First-principles data

According to harmonic transition-state theory on optB88-vdW//rev-vdW-DF2, the reaction SiCl2SiCl3* → SiCl3* + SiCl2* on Si-terminated tetragonal MoSi2(112) precovered with 7.3 N per nm² (1.24 nm² surface supercell) (remark: the same calculation in rev-vdW-DF2 missed its lab check on clean surfaces' barriers; the surface itself rearranges; the layer rearranges into a lower form than its reference; the layer has a lower arrangement that the search missed; may include a further rebuilding of the surface; a lower path, on which other bonds change too, may exist) has a log10 of the reverse rate constant in s⁻¹ at 300 °C, per site at unit coverages of -0.9.
At the harmonic transition-state theory on rev-vdW-DF2 level, acac ligand loss from Zn(acac)* to give Zn* + acac* on Mo(110) (acac: acetylacetonate) (remark: this method missed its lab check on barriers; no saddle, as the path falls straight to the products; a reactant or product has no intact minimum) shows a log10 of the reverse rate constant in s⁻¹ at 300 °C, per site at unit coverages of 9.7.